Calculated properties

Crystal & Symmetry & Case & Method & Result & observed \\
\hline
monoclinic sodium chromite & C2/m, No. 12 & on the lattice of CuCrO2 & rev-vdW-DF2 & magnetic moment 0.00 μ_B/atom & - \\
monoclinic Cd6SSe2Te3 & Cm, No. 8 & -1.5% biaxial strain in the (001) plane & PET-OMAD-S (machine-learned potential) & V/N 30.1 A^3/atom & - \\
cubic niobium dioxide & Pa-3, No. 205 & - & DFT (PBEsol) & calculated electronic band gap 0.00 eV & NbO2 (I41/a): band gap 0.88 eV \\
rhombohedral ScZnInO4 & R3m, No. 160 & +2.25% biaxial strain in the (11-20) plane & r2SCAN meta-GGA & CBM effective mass 0.28 mₑ & - \\